Crystal & Case & Theory & Remark & E_seg relative to a substitutional site in bulk Cu (negative if bound) [eV] \\
\hline
As at the Σ5 (310)[001] symmetric tilt grain boundary in fcc Cu & substituting for Cu 2.7 Å from the boundary plane, one solute atom per 0.81 nm² & r²SCAN & this method missed its lab check & -0.16 \\